Calculated properties

compound & space group & theory & remark & highest zone-center phonon [cm-1] \\
\hline
SSiY$_2$ & P4/mmm & HSEsol & without LO-TO splitting & 320 \\